* Zn<sub>3</sub>Be<sub>4</sub>O<sub>7</sub> in P2<sub>1</sub>, monoclinic: DFT-r2SCAN E<sub>form</sub> -2.37 eV atom⁻¹
* PbO in Cmcm, orthorhombic: DFT-r2SCAN E<sub>form</sub> -1.23 eV atom⁻¹ [measured: PbO (phase not stated): formation enthalpy = -217.32 kJ/mol, or -1.1262 eV/atom (298.15 K)]
* K<sub>2</sub>AlNbO<sub>5</sub> in Ima2, orthorhombic, without spin polarization: DFT-r2SCAN E<sub>form</sub> -2.73 eV atom⁻¹
* Rb<sub>4</sub>V<sub>2</sub>O<sub>7</sub> in P-3m1, trigonal: DFT-r2SCAN E<sub>form</sub> -2.39 eV atom⁻¹
* NaLu<sub>2</sub>Se<sub>3</sub> in P6<sub>3</sub>/mmc, hexagonal: DFT-r2SCAN E<sub>form</sub> -1.86 eV atom⁻¹
* MnZn<sub>6</sub>In<sub>16</sub>PbSn<sub>8</sub>Sb<sub>32</sub> in P-42m, tetragonal: r²SCAN+rVV10 E<sub>form</sub> -0.11 eV atom⁻¹
* LiSn<sub>3</sub> in R-3m, rhombohedral: DFT-r2SCAN E<sub>form</sub> -0.12 eV atom⁻¹
* MnSb<sub>2</sub>O<sub>4</sub> in P4<sub>2</sub>/mbc, tetragonal: r²SCAN+U E<sub>form</sub> -1.67 eV atom⁻¹
* Sr<sub>7</sub>Cu<sub>16</sub>SnO<sub>24</sub> in Pmm2, orthorhombic: r²SCAN+U E<sub>form</sub> -1.49 eV atom⁻¹
* Sc<sub>2</sub>Zr<sub>2</sub>GeS<sub>8</sub> in C2/m, monoclinic: DFT-r2SCAN E<sub>form</sub> -1.69 eV atom⁻¹
* CaPtBi in F-43m, cubic: r²SCAN+rVV10 E<sub>form</sub> -0.81 eV atom⁻¹
* AcVO<sub>4</sub> in P6<sub>2</sub>22, hexagonal, without spin polarization: DFT-r2SCAN E<sub>form</sub> -3.27 eV atom⁻¹
* VNi<sub>5</sub> in P2/m, monoclinic: DFT-r2SCAN E<sub>form</sub> -0.05 eV atom⁻¹
* Fe<sub>2</sub>PtB in Cmcm, orthorhombic: DFT-r2SCAN E<sub>form</sub> -0.23 eV atom⁻¹
* MoB2O6 in Pmn21: r²SCAN+U E<sub>form</sub> -2.25 eV atom⁻¹
* Na<sub>2</sub>Li<sub>2</sub>ZnTeO<sub>6</sub> in Fddd, orthorhombic: DFT-HSE06 E<sub>form</sub> -1.61 eV atom⁻¹
* Zr<sub>2</sub>Nb<sub>3</sub>AlGeSi<sub>2</sub> in P2<sub>1</sub>, monoclinic: DFT-r2SCAN E<sub>form</sub> -0.79 eV atom⁻¹
* H<sub>4</sub>TeO<sub>5</sub> in C2/c, monoclinic: DFT-HSE06 E<sub>form</sub> -0.94 eV atom⁻¹
* Zr<sub>3</sub>Mn<sub>3</sub>Sn<sub>2</sub>Si in P-62m, hexagonal: DFT-r2SCAN E<sub>form</sub> -0.53 eV atom⁻¹
* Pd<sub>5</sub>Hg in C2/m, monoclinic: DFT (LDA) E<sub>form</sub> -0.10 eV atom⁻¹
* Ag<sub>2</sub>Al<sub>2</sub>Se<sub>3</sub>S in C2, monoclinic: r²SCANh E<sub>form</sub> -0.83 eV atom⁻¹
* Ba<sub>24</sub>In<sub>16</sub>GaP<sub>31</sub> in P1, triclinic: HSEsol E<sub>form</sub> -0.92 eV atom⁻¹
* tetragonal BaO<sub>2</sub>: r²SCAN+rVV10 E<sub>form</sub> -2.17 eV atom⁻¹ [measured: formation enthalpy = -635.93 kJ/mol (298 K)]
* LaPd<sub>5</sub>Cu<sub>2</sub> in I4/mmm, tetragonal: DFT-r2SCAN E<sub>form</sub> -0.46 eV atom⁻¹